{"compound": "reaction cyclo[CCCHCHCH]* → CCHCHCHC* on Al/Cu-terminated θ-CuAl2(101)", "method": "rev-vdW-DF2", "TS bond distance of the cleaving C–C bond [Å]": 2.13, "modulus of the imaginary harmonic frequency of the transition structure on a rigid slab [cm^-1]": 195, "Q_ads^TS (Bader, net) [e]": -2.05, "zero-point vibrational energy correction to the forward reaction barrier [eV]": -0.06}
{"compound": "the reaction CC(O)O* → CO2* + C* on Rh(100)", "method": "rev-vdW-DF2", "TS bond distance of the cleaving C–C bond [Å]": 1.96, "modulus of the imaginary harmonic frequency of the transition structure on a rigid slab [cm^-1]": 482, "Q_ads^TS (Bader, net) [e]": -0.76, "zero-point vibrational energy correction to the forward reaction barrier [eV]": -0.05}
{"compound": "reaction cyclo[C(CHCH)CHCHCHCH]* → CHCHCHCHCCHCH* on Ni/Si-terminated NiSi(010) (axes b < a < c)", "method": "rev-vdW-DF2", "TS bond distance of the cleaving C–C bond [Å]": 2.07, "modulus of the imaginary harmonic frequency of the transition structure on a rigid slab [cm^-1]": 244, "Q_ads^TS (Bader, net) [e]": -2.64, "zero-point vibrational energy correction to the forward reaction barrier [eV]": -0.07}
{"compound": "the reaction CHCCHCHCO* → CHCHCCH* + CO* on Ir(100)", "method": "rev-vdW-DF2", "TS bond distance of the cleaving C–C bond [Å]": 1.73, "modulus of the imaginary harmonic frequency of the transition structure on a rigid slab [cm^-1]": 347, "Q_ads^TS (Bader, net) [e]": -0.63, "zero-point vibrational energy correction to the forward reaction barrier [eV]": -0.06}
{"compound": "fragmentation of adsorbed CHCHCH into C2H2 and CH adspecies on Al-terminated NiAl(100)", "method": "rev-vdW-DF2", "remark": "a much lower path may exist", "TS bond distance of the cleaving C–C bond [Å]": 2.08, "modulus of the imaginary harmonic frequency of the transition structure on a rigid slab [cm^-1]": 287, "Q_ads^TS (Bader, net) [e]": -3.49, "zero-point vibrational energy correction to the forward reaction barrier [eV]": -0.11}